DFT results

DFT-PBEsol run on 3C-germanium carbide, (001)-plane biaxial strain: -2% (remark: without LO-TO splitting) finished: highest optical phonon frequency at Γ = 682 cm⁻¹
DFT-PBEsol run on magnesium scandium sulfide (MgSc2S4) (space group No. 227), I41/amd starting geometry (remark: without LO-TO splitting) finished: highest optical phonon frequency at Γ = 364 cm⁻¹
DFT-PBEsol run on InSc4N5 (space group No. 71) (remark: without LO-TO splitting) finished: highest optical phonon frequency at Γ = 622 cm⁻¹
SevenNet-0 (machine-learned potential) run on Cr2VTiC2 (space group No. 99) (remark: without LO-TO splitting) finished: highest optical phonon frequency at Γ = 836 cm⁻¹